r2SCAN gives cubic MgZrIrPd (F$\bar{4}$3m) an interband part of Im ε(ω) at a photon energy of 3 eV of 15 and an interband part of Im ε(ω) at a photon energy of 5 eV of 12.

r2SCAN gives CdHf(BO3)2 (R-3) a formation energy of -2.74 eV/atom.

r2SCAN predicts that orthorhombic TlMnAuS$_2$ (Cmme) has a splitting between the top valence band and the next same-spin band of 0.00 eV.

r2SCAN predicts that PuCe₃Sr₄N₈ (R3̄m) has a Pu 5f PDOS per atom integrated over occupied states of 4.9, a centre of gravity of the occupied Pu 5f states with respect to the top of the valence band of -1.17 eV, a N 2p PDOS per atom integrated over occupied states of 4.2 and a centre of gravity of the occupied N 2p states with respect to the top of the valence band of -1.85 eV.

r2SCAN predicts that monoclinic Ir$_3$PdSi$_4$ (Pm) has a K$_0$ of 211 GPa.

r2SCAN predicts that cubic ScAg$_4$In (F$\bar{4}$3m) has a plasma frequency ω$_p$ of 1.50 eV, an RMS Fermi velocity of 3.65 ×10⁵ m/s and a ρ·λ of 99.8 ×10⁻¹⁶ Ω m².

r2SCAN gives tetragonal Y$_5$InGe$_2$ (I4/mcm) a magnetic moment at the In site of 0.03 μB.

r2SCAN gives cubic Rb$_2$TlAlF$_6$ (Fm$\bar{3}$m) a formation energy of -3.18 eV/atom.

r2SCAN gives orthorhombic La$_2$Pd$_3$Si (Pmm2) a La 5d projected DOS at the Fermi level (states/eV per La atom) of 0.60, a La 4f projected DOS at the Fermi level (states/eV per La atom) of 0.086, a Pd 4d projected DOS at the Fermi level (states/eV per Pd atom) of 0.18 and a Si 3p projected DOS at the Fermi level (states/eV per Si atom) of 0.74.

r2SCAN predicts that Ti3IrGa2 (P4/mmm) has a plasma frequency ω$_p$ of 4.04 eV, an RMS Fermi velocity of 3.77 ×10⁵ m/s, a ρ·λ of 12.0 ×10⁻¹⁶ Ω m², a smallest principal plasma frequency of 3.42 eV, an ω$_p$,max of 4.32 eV and a product of resistivity and electron mean free path along the most favourable axis of 10.5 ×10⁻¹⁶ Ω m².

r2SCAN gives trigonal KAgPtF$_6$ (P$\bar{3}$1c) a formation energy of -1.88 eV/atom.

r2SCAN+U predicts that ZnCrO3 (C2/c) has a ΔE$_{hull}$ of 78 meV/atom and a crystallographic density D$_x$ of 5.21 g cm⁻³.

r2SCAN gives Ca4PdO6 (R-3c) a m$_e$* (DOS) of 4.8 m_e, a conduction-band effective DOS at 300 K of 2.6e+20 per cm³, an energy separation to the next conduction band of 0.00 eV, a hole effective mass of 3.5 m_e, a m*$_{DOS}$,h of 4.6 m_e and an effective density of states for holes at T = 300 K of 2.4e+20 per cm³.

r2SCAN predicts that monoclinic Ag$_2$AuZn$_7$ (Cm) has an interband part of Im ε(ω) at a photon energy of 0.5 eV of 93, an interband part of Im ε(ω) at a photon energy of 0.75 eV of 59, an interband part of Im ε(ω) at a photon energy of 1 eV of 39, an interband part of Im ε(ω) at a photon energy of 1.25 eV of 25, an interband part of Im ε(ω) at a photon energy of 1.5 eV of 28 and an interband part of Im ε(ω) at a photon energy of 2 eV of 20.

r2SCAN gives tetragonal Ca$_5$RhPd$_4$ (P4/mmm) a bandwidth of hyperbolic dispersion of 0.00 eV and a mean imaginary part of the interband dielectric function from 800 to 2500 nm of 37.

HSE06 gives triclinic C$_{18}$H$_{16}$MnN$_5$O$_4$ (P$\bar{1}$) a calculated direct gap E$_g$^dir of 3.11 eV.

r2SCAN predicts that monoclinic Y$_3$Zn$_2$Al$_4$ (C2/m) has a λ$_{dip}$ (reflectance) of 530 nm and a R at the reflectance dip of 42 %.

r2SCAN predicts that LaAg6Ga2 (P4/mmm) has a V/N of 19.4 Å³ per atom.

r2SCAN gives tetragonal Co$_3$IrGa$_4$ (I4/mmm) an optical absorption per unit volume of a small spherical particle in water between 400 and 700 nm of 17 μm²/μm³ and an optical absorption per unit volume of a small spherical particle in water between 700 and 1350 nm of 6.1 μm²/μm³.

r2SCAN gives orthorhombic Rh$_8$InSb$_2$ (Immm) an optical absorption per unit volume of a small spherical particle in water between 400 and 700 nm of 13 μm²/μm³ and an optical absorption per unit volume of a small spherical particle in water between 700 and 1350 nm of 3.0 μm²/μm³.

r2SCAN gives the 189Os nuclear gamma resonance (NGR) spectrum of orthorhombic ScOsH$_5$ (Cmcm) an Os IS (vs. 189Ir source) of 0.36 mm/s.

r2SCAN predicts that rhombohedral CsK$_2$CoH$_6$ (R$\bar{3}$) has a ΔE$_{hull}$ of 37 meV/atom, a cohesion energy of 2.37 eV/atom and a crystallographic density D$_x$ of 2.97 g cm⁻³.

r2SCAN gives monoclinic Ag$_4$Au$_3$In (C2/m) an Ag 4d PDOS per atom integrated over occupied states of 9.9, a centroid of the occupied Ag 4d PDOS (E$_F$ = 0) of -4.87 eV, an Au 5d PDOS per atom integrated over occupied states of 9.8, a centroid of the occupied Au 5d PDOS (E$_F$ = 0) of -4.46 eV, an In 5s PDOS per atom integrated over occupied states of 1.3 and a centroid of the occupied In 5s PDOS (E$_F$ = 0) of -6.19 eV.

r2SCAN predicts that ScTi3S6 (P-1) has a total magnetic moment per atom of 0.00 Bohr magnetons per atom.